Task: estimate the r2SCAN result for a neutral lutetium monovacancy (11-fold site) in monoclinic Lu4B3C4 (space group P2/m, no. 10) (vs. pure elements, 44 atoms/cell) (remark: doubtful: it includes the strain energy of another functional's geometry).
Answer: defect formation enthalpy ΔHf 6.17 eV

Q: What does PBEsol give for a neutral aluminum-on-ytterbium antisite defect (20-fold site) in monoclinic intermetallic YbCuAl2 (space group C2/m, no. 12) (vs. pure elements, 36 atoms/cell)?
A: The defect formation enthalpy ΔHf is 2.17 eV.

Task: estimate the mBEEF result for a neutral tellurium monovacancy in tetragonal Hg4SSeTe2 (space group I-42m, no. 121) (vs. pure elements, 32 atoms/cell) (remark: doubtful: it includes the strain energy of another functional's geometry).
Answer: defect formation enthalpy ΔHf 2.81 eV

Q: What does MACE-MPA-0 (machine-learned potential) give for a neutral Pd vacancy in MgPd2Au5 (space group Pbam) (32-atom cell, from the pure elements)?
A: The defect formation enthalpy ΔHf is 1.02 eV.

Q: What does PBEsol give for a neutral hafnium monovacancy in monoclinic hafnium titanium molybdenum nitride (HfTiMo2N2) (space group Pm, no. 6) (vs. pure elements, 24 atoms/cell)?
A: The defect formation enthalpy ΔHf is 2.78 eV.

Q: What does r2SCAN+SOC give for a neutral nitrogen monovacancy (next to 3 Cr and 3 W) in hexagonal tungsten molybdenum chromium nitride (W2MoCrN4) (space group P-6m2, no. 187) (vs. pure elements, 32 atoms/cell)?
A: The defect formation enthalpy ΔHf is 0.93 eV.

Task: estimate the PET-MAD-S 1.6 (machine-learned potential) result for a neutral lanthanum monovacancy (next to 10 Mg and 3 Pt) in orthorhombic intermetallic Mg4La2PtCu (space group Amm2, no. 38) (vs. pure elements, 32 atoms/cell).
Answer: defect formation enthalpy ΔHf 2.65 eV

Task: estimate the HSE06 result for a neutral chlorine monovacancy in a sheet of AgBrCl (vs. pure elements, 36 atoms/cell) (remark: doubtful: it includes the strain energy of another functional's geometry).
Answer: defect formation enthalpy ΔHf 0.17 eV